1. Li2Ir [P6/mmm]: r2SCAN+rVV10 (remark: with spin-orbit coupling) energy above the convex hull of competing phases 64 meV/atom